Calculated properties

We ran PBE+D3(BJ) on a two-dimensional crystal of BiSbSeTe₂ (P2₁/m) (layer count 1) (remark: doubtful) and found that its hole mass (harmonic mean over directions) is 0.803 m_e.
As measured, HgI2 (P42/nmc) has a band gap of 2.13 eV (tetragonal, 298 K). We ran HSE on coccinite (mercury(II) iodide) and found that its theoretical band gap is 1.97 eV.
We ran HSE06@PBE on a two-dimensional crystal of Al₄TeSeS₂ (remark: doubtful) and found that its ionization energy is 5.84 eV.
When NbHf₃Sr₄O₁₂ (P1̄) is calculated with GGA-PBEsol, the formation energy is -3.35 eV per atom.